DFT results

formula	case	method	remark	result
Si₂Ge≡Ge• centre near the SiO$_2$/relaxed Si$_{0.5}$Ge$_{0.5}$(001) interface	0.5 Å into the Si0.5Ge0.5 from interface 2, total charge 0, reaction: Ge• + H2O → Ge-OH + H	LC-ωPBE	one path at one site in one model; the released atom ends up bonded, not free; not checked against measurements	forward barrier height 1.32 eV; reverse barrier 1.16 eV; energy difference between final and initial states, E$_f$ − E$_i$ 0.16 eV
Si dangling bond backed by two O and one Si near the SiO$_2$/Si(001) interface (model 2)	0.9 Å into the amorphous SiO2 from interface 1, total charge 0, reaction: Si-Cl + H2O → Si-OH + HCl	RPBE	one path at one site in one model; not checked against measurements	forward barrier height 1.56 eV; reverse barrier 1.70 eV; energy difference between final and initial states, E$_f$ − E$_i$ -0.14 eV
unsaturated bond on a Si atom bonded to three other Si atoms, close to the interface of HfSiO$_4$ on Si(001)	0.6 Å into the Si from interface 1, the upper (001) face of Si against HfSiO4, total charge 0, reaction: among the atoms of Si• + HCl, a step that breaks Cl-H and forms Si-H	hybrid DFT (HSE06)	one path at one site in one model; a more direct path may be much lower; not checked against measurements	forward barrier height 0.17 eV
an As dangling bond (backed by two Ga and one In) near the interface of Al2O3 on In0.5Ga0.5As(110)	1.1 Å into the In0.5Ga0.5As from interface 2, the lower (110) face of In0.5Ga0.5As against Al2O3, total charge 0, reaction: As-H → bare As + H in a nearby bond	RPBE	one path at one site in one model; not checked against measurements	forward barrier height 0.76 eV
an O vacancy near the interface of SiO2 on the polar faces of 4H-SiC	3.5 Å into the amorphous SiO2 from interface 1, the Si face, (0001), of 4H-SiC against SiO2, total charge +1, reaction: Si-H-Si → Si-Si + H on a nearby anion	DFT (r2SCAN)	one path at one site in one model; not checked against measurements	forward barrier height 2.54 eV